First-principles data

Formula & Symmetry & Case & Method & Calculated minimum vertical band gap [eV] \\
\hline
C$_{6}$H$_{6}$BIO$_{2}$ & P$\bar{1}$ & - & DD-r²SCANH & 5.990 \\
In$_{7}$Te$_{10}$ & R32 & pressurized to 3 GPa & evGW0@PBEsol & 1.687 \\